| crystal | space group | system | functional | remark | result |
|---|---|---|---|---|---|
| AlLuPt(100) surface | #62 | d_slab = 10.0 Å | HSEsol+SOC | doubtful | electronic DOS in a window of about ±0.2 eV centered on the Fermi energy 0.424 states/eV per atom |
| FePt3V2(010) surface | #65 | d_slab = 22.6 Å | r2SCAN+rVV10 | not the ground state; doubtful | electronic DOS in a window of about ±0.2 eV centered on the Fermi energy 0.790 states/eV per atom; spin polarization P close to the Fermi level 13.45 %; largest on-site spin moment 3.159 μ_B |
| Au2CaGa2Sr | #164 | - | rev-vdW-DF2 | - | electronic DOS in a window of about ±0.2 eV centered on the Fermi energy 0.553 states/eV per atom |
| AlCo3Sc2 | - | (10-10)-cut slab, thickness: approx. 9 Å, indexing: ordered cell, substitution: Ir for outermost Co | PBEsol | - | electronic DOS in a window of about ±0.2 eV centered on the Fermi energy 1.108 states/eV per atom; spin polarization P close to the Fermi level -20.81 %; largest on-site spin moment 0.401 μ_B |
| Au4GaSb2Sn(100) surface | #139 | d_slab = 5.6 Å | HISS | doubtful | electronic DOS in a window of about ±0.2 eV centered on the Fermi energy 0.465 states/eV per atom |
| MgHf2Pt4Zn | R-3m | (10-10) surface, 5.2 Å film | HISS | doubtful | electronic DOS in a window of about ±0.2 eV centered on the Fermi energy 0.339 states/eV per atom |
| Ca3CuRh(001) surface | #59 | d_slab = 19.4 Å | HSE06 | doubtful | electronic DOS in a window of about ±0.2 eV centered on the Fermi energy 0.382 states/eV per atom |
| TiPt3 | I4/mmm | (100) surface, 9.7 Å film | PBEsol | - | electronic DOS in a window of about ±0.2 eV centered on the Fermi energy 0.819 states/eV per atom |
| Al2CaPt | - | (11-20)-cut slab, with a thickness of about 9 Å, orientation given in the ordered crystal's own axes | PBEsol | - | electronic DOS in a window of about ±0.2 eV centered on the Fermi energy 0.475 states/eV per atom |
| Ge2Ni2Np | #139 | - | PBEsol | not the ground state | electronic DOS in a window of about ±0.2 eV centered on the Fermi energy 2.113 states/eV per atom; spin polarization P close to the Fermi level 57.14 %; largest on-site spin moment 3.407 μ_B |
| AlCoRh2(110) surface | #225 | d_slab = 4.2 Å | PBEsol | - | electronic DOS in a window of about ±0.2 eV centered on the Fermi energy 1.143 states/eV per atom; spin polarization P close to the Fermi level -58.33 %; largest on-site spin moment 2.056 μ_B |
| Pd4RuSc5(110) surface | #123 | d_slab = 6.9 Å | PBEsol | doubtful | electronic DOS in a window of about ±0.2 eV centered on the Fermi energy 0.762 states/eV per atom |
| Pd7Ti(100) surface | #139 | d_slab = 3.9 Å | r²SCAN | - | electronic DOS in a window of about ±0.2 eV centered on the Fermi energy 0.813 states/eV per atom |
| LaMg2Zn2 | - | (100)-cut slab, with a thickness of about 9 Å, orientation given in the ordered crystal's own axes | LDA+SOC | - | electronic DOS in a window of about ±0.2 eV centered on the Fermi energy 0.838 states/eV per atom |
| NO2Zr8(10-10) surface | #164 | d_slab = 17.5 Å | PBEsol | - | electronic DOS in a window of about ±0.2 eV centered on the Fermi energy 0.831 states/eV per atom |
| PtAg2 | P-3m1 | (10-11) surface, 11.4 Å film | PBEsol | - | electronic DOS in a window of about ±0.2 eV centered on the Fermi energy 0.395 states/eV per atom |
| GeIrMg(10-10) surface | #189 | d_slab = 22.8 Å | MS0 | - | electronic DOS in a window of about ±0.2 eV centered on the Fermi energy 0.408 states/eV per atom |
| L10 AuCu(101) surface | - | d_slab = 19.9 Å | r²SCAN | - | electronic DOS in a window of about ±0.2 eV centered on the Fermi energy 0.280 states/eV per atom |
| HfNb2Sn | P21/m | - | r²SCAN | - | electronic DOS in a window of about ±0.2 eV centered on the Fermi energy 0.790 states/eV per atom |
| Hf2InB2 | Cmmm | - | r2SCAN+SOC | - | electronic DOS in a window of about ±0.2 eV centered on the Fermi energy 0.290 states/eV per atom |
| CoGaPtTi | #119 | - | PBEsol | - | electronic DOS in a window of about ±0.2 eV centered on the Fermi energy 0.453 states/eV per atom; mean Fermi speed 2.167 10⁵ m/s; Hill-averaged shear modulus GH 73.78 GPa; VRH Young's modulus 198.2 GPa; C11 255.9 GPa; C12 199.4 GPa |
| InSn3Bi | P21/m | (010) surface, 6.0 Å film | MS-PBEl | - | electronic DOS in a window of about ±0.2 eV centered on the Fermi energy 0.433 states/eV per atom |
| Ru(10-11) surface | - | d_slab = 6.1 Å | LDA | - | electronic DOS in a window of about ±0.2 eV centered on the Fermi energy 1.474 states/eV per atom |
| Ga6ScY2 | #191 | - | HSE06 | - | electronic DOS in a window of about ±0.2 eV centered on the Fermi energy 0.369 states/eV per atom |
| Pd2Ta | #71 | - | mBEEF | - | electronic DOS in a window of about ±0.2 eV centered on the Fermi energy 0.567 states/eV per atom; mean Fermi speed 5.249 10⁵ m/s |
| Ag5Al(010) surface | #65 | d_slab = 18.1 Å | PBEsol | doubtful | electronic DOS in a window of about ±0.2 eV centered on the Fermi energy 0.312 states/eV per atom |
| AlMg4Sn(101) surface | #123 | d_slab = 15.4 Å | MS-B86bl | doubtful | electronic DOS in a window of about ±0.2 eV centered on the Fermi energy 0.339 states/eV per atom |
| Ir2Ni | I4/mmm | (110) surface, 9.5 Å film | r²SCAN | - | electronic DOS in a window of about ±0.2 eV centered on the Fermi energy 1.103 states/eV per atom |
| NbRu2NiAl2 | Amm2 | - | HSE06 | - | electronic DOS in a window of about ±0.2 eV centered on the Fermi energy 0.470 states/eV per atom |
| AsAuSr | #187 | - | PBEsol | - | electronic DOS in a window of about ±0.2 eV centered on the Fermi energy 0.162 states/eV per atom |
| MoN7Ti4Zr2(100) surface | #12 | d_slab = 9.6 Å | MS0 | - | electronic DOS in a window of about ±0.2 eV centered on the Fermi energy 0.463 states/eV per atom |
| CSi7Sn2(11-20) surface | #160 | d_slab = 7.7 Å | HSE06 | - | electronic DOS in a window of about ±0.2 eV centered on the Fermi energy 0.236 states/eV per atom |